alpha-quartz SiO2 (P3_221), Sn(Si)–P(Si) complex, total spin moment of 0 μB in the +1 charge state and 1 μB in the 0 charge state / HISS (remark: one vibration describes it poorly; such values missed their lab check) / HR factor, q = +1, starting at the q = 0 geometry 100 / effective harmonic phonon energy of the q = +1 potential energy curve in the +1/0 configuration coordinate diagram 20 meV / HR factor, q = 0, starting at the q = +1 geometry 66 / effective harmonic phonon energy of the q = 0 potential energy curve in the +1/0 configuration coordinate diagram 25 meV / full width at half maximum of the emission band at 0 K for hole capture at charge 0 0.64 eV